Formula & Symmetry & Theory & Remark & Result \\
\hline
Cs$_2$ZrMo$_3$O$_{12}$ & No. 15 & HSE06 hybrid DFT & - & theoretical smallest valence-to-conduction band separation at the same k-point 5.15 eV; theoretical E$_g$^SOC 5.11 eV \\
Zr5InSb3 & P63/mcm & r2SCAN meta-GGA & - & Zr 4d electron count per atom (filled states) 3.3; E$_F$-referenced center of mass of the occupied Zr 4d partial DOS -2.16 eV; In 5s electron count per atom (filled states) 1.1; E$_F$-referenced center of mass of the occupied In 5s partial DOS -6.39 eV; In 5p electron count per atom (filled states) 2.2; E$_F$-referenced center of mass of the occupied In 5p partial DOS -3.05 eV \\
CuMnFeTe$_3$ & No. 11 & HSE06 hybrid DFT & - & theoretical E$_{gap}$ 0.00 eV \\
Y$_6$CO$_2$N$_3$ & No. 12 & r2SCAN meta-GGA & metallic, and in good metals electrons carry most of the heat & B/G ratio 1.36; compressional wave velocity 7.34 km s⁻¹; transverse speed of sound 4.48 km s⁻¹; Debye sound velocity v$_D$ 4.94 km s⁻¹; Debye temp. 601 K; lower limit of lattice thermal conductivity 1.5 W m-1 K-1 \\
SrLa$_3$Fe$_4$O$_{12}$ & No. 6 & r2SCAN+U & - & g(E$_F$) 0.12 per eV per atom \\
NbGe2 & P6422 & r2SCAN meta-GGA & - & g(E$_F$) 0.47 per eV per atom \\
Pr(HF)(BF4)2F & P21/m & r2SCAN meta-GGA & - & B/G ratio 2.12; compressional wave velocity 4.48 km s⁻¹; transverse speed of sound 2.41 km s⁻¹; Debye sound velocity v$_D$ 2.69 km s⁻¹; Debye temp. 348 K; lower limit of lattice thermal conductivity 0.97 W m-1 K-1 \\
Mg$_2$CrI$_6$ & No. 12 & r2SCAN+U+rVV10 & - & nearest-neighbour Cr–I distance 2.78 Å; nearest-neighbour Mg–I distance 2.90 Å \\